formula & method & result \\
\hline
MoOCl$_4$/Mo$_5$Si$_3$(110) (Si-terminated) & rev-vdW-DF2 & shortest bond from adsorbate Mo to surface Si 2.60 Å; shortest bond from adsorbate Mo to surface Mo 3.18 Å; shortest bond from adsorbate Cl to surface Mo 2.46 Å; shortest bond from adsorbate Cl to surface Si 2.25 Å; shortest bond from adsorbate O to surface Si 1.65 Å; longest Mo-Cl bond length within the adsorbate 2.65 Å \\
MoI$_4$ on the Mo/Si-terminated (110) surface of tetragonal MoSi$_2$ & rev-vdW-DF2 & shortest bond from adsorbate Mo to surface Si 2.50 Å; shortest bond from adsorbate Mo to surface Mo 3.15 Å; shortest bond from adsorbate I to surface Mo 2.84 Å; shortest bond from adsorbate I to surface Si 3.07 Å; longest Mo-I bond length within the adsorbate 2.88 Å \\